Cs2KRbMg2Cd2Sb4 (Fmm2, #42) (+2.4% axial strain in the [100] direction) was studied in HSE06, where its distance from rubidium to the furthest atom in its first coordination sphere equals 4.411 Å and its mean strain normal to the load axis equals -0.617 %.
Within r2SCAN, W2CoAg (Pmm2) (at 8 GPa) is found to have an atomic volume of 14.1 Å^3/atom.
Within PET-MAD-S 1.6 (machine-learned potential), Li2SnF6 (R3) is found to have a compression modulus of 37 GPa.
ThCu2As2 (P-3m1, #164) was studied in r2SCAN, where its atomic volume equals 19.8 Å^3/atom.